First-principles data

Within GGA-PBEsol, a (110)-oriented surface of Cr₂In intermetallic (space group I4/mmm) (8.5 Å thick layer) is found to have a N(E) within ~0.2 eV of E_F of 0.754 states/eV per atom.
An isolated sheet of niobium molybdenum selenide NbMoSe₄ (space group Pmma) (layer count 2) was studied in DFT-LDA, where its N(E) within ~0.2 eV of E_F equals 0.672 states/eV per atom.
Within PW91, TaMo₄ intermetallic (space group Fmmm) is found to have a N(E) within ~0.2 eV of E_F of 0.549 states/eV per atom.
Within r²SCAN, a (100)-oriented surface of FeB-type TiSi (space group Pnma) (12.9 Å thick layer) is found to have a N(E) within ~0.2 eV of E_F of 0.467 states/eV per atom.
A (001)-oriented surface of In (space group I4/mmm) (9.1 Å thick layer) was studied in optB88-vdW (remark: doubtful), where its N(E) within ~0.2 eV of E_F equals 0.635 states/eV per atom.
A (112̄0)-oriented surface of Li3N-type Na₃N (6.6 Å thick layer) was studied in AM05 (remark: doubtful), where its N(E) within ~0.2 eV of E_F equals 0.412 states/eV per atom.
the sodium aluminum germanide NaAlGe (space group P4/nmm) was studied in r²SCAN, where its N(E) within ~0.2 eV of E_F equals 0.092 states/eV per atom.
A (001) film of LiTiO2 (about 8 Å thick, with In for the outermost Ti) was studied in WC, where its N(E) within ~0.2 eV of E_F equals 0.218 states/eV per atom.
Within GGA-PBEsol, a (111)-oriented surface of Co₃Fe intermetallic (space group Pm3̄m) (4.0 Å thick layer) is found to have a N(E) within ~0.2 eV of E_F of 1.361 states/eV per atom, a spin polarization around the Fermi energy of -70.69 % and a largest local magnetic moment (spin contribution) of 2.654 Bohr magnetons.
A sheet of ZrTe2 (space group P-3m1) (3 layers) was studied in r²SCAN+D3(BJ)+SOC, where its N(E) within ~0.2 eV of E_F equals 0.282 states/eV per atom.
Within r²SCAN+rVV10, a (100)-oriented surface of ThFe₂CSi (space group Cmcm) (7.7 Å thick layer) is found to have a N(E) within ~0.2 eV of E_F of 0.631 states/eV per atom, a spin polarization around the Fermi energy of -28.32 % and a largest local magnetic moment (spin contribution) of 1.784 Bohr magnetons.
A (112̄0)-oriented surface of tungsten molybdenum nitride WMoN₂ (space group P6̄m2) (4.3 Å thick layer) was studied in GGA-PBE, where its N(E) within ~0.2 eV of E_F equals 0.624 states/eV per atom.
Within GGA-PBEsol, the (11-20) surface of Pb2CGe (space group R3m) (8.1 Å film) (remark: doubtful: the cells may differ in a second way, such as a distortion that only some of them made, so their differences needn't come from the stated change) is found to have a N(E) within ~0.2 eV of E_F of 0.329 states/eV per atom.
A (100)-oriented surface of alpha-Pt₂Si (9.9 Å thick layer) was studied in optB86b-vdW (remark: doubtful), where its N(E) within ~0.2 eV of E_F equals 0.438 states/eV per atom.
Within GGA-PBE, Nb3Sn (space group Pm-3m) (remark: doubtful: the k-mesh, or the interpolation on it, may be too coarse) is found to have a N(E) within ~0.2 eV of E_F of 1.043 states/eV per atom.
Within GGA-PBE, a (0001)-oriented surface of In₃Sr intermetallic (space group P6₃/mmc) (5.0 Å thick layer) (remark: doubtful) is found to have a N(E) within ~0.2 eV of E_F of 0.652 states/eV per atom.
A (111)-oriented surface of L12 Ag₃Mg (7.2 Å thick layer) was studied in GGA-PBE (remark: doubtful: the k-mesh, or the interpolation on it, may be too coarse), where its N(E) within ~0.2 eV of E_F equals 0.399 states/eV per atom.
Within GGA-PBEsol, a (100)-oriented surface of AgCu₂Sn intermetallic (space group Pmn2₁) (4.4 Å thick layer) is found to have a N(E) within ~0.2 eV of E_F of 0.400 states/eV per atom.
A (010)-oriented surface of gold copper antimonide AuCuSb (space group Pmm2) (14.7 Å thick layer) was studied in r²SCAN+SOC, where its N(E) within ~0.2 eV of E_F equals 0.337 states/eV per atom.
Within GGA-PBEsol, the (0001) surface of Sc3Cd (space group P63/mmc) (15.6 Å film) is found to have a N(E) within ~0.2 eV of E_F of 1.712 states/eV per atom.
Within WC, an isolated sheet of LaYC₂I₂ (space group Cm) (layer count 2) is found to have a N(E) within ~0.2 eV of E_F of 0.278 states/eV per atom.
Cu2Sb-type Fe₂As was studied in GGA-PBE, where its N(E) within ~0.2 eV of E_F equals 0.921 states/eV per atom, its spin polarization around the Fermi energy equals -71.22 % and its largest local magnetic moment (spin contribution) equals 2.499 Bohr magnetons. Experiment gives it an ordered moment of 2.05 μB (for Fe, 290 K, Fe II site).
The (110) surface of V2ZnAl (space group P4/mmm) (7.3 Å film) was studied in GGA-PBEsol, where its N(E) within ~0.2 eV of E_F equals 0.719 states/eV per atom.
The (110) surface of B2 NiAl (space group Pm-3m) (6.1 Å film) was studied in DFT-LDA, where its N(E) within ~0.2 eV of E_F equals 0.542 states/eV per atom.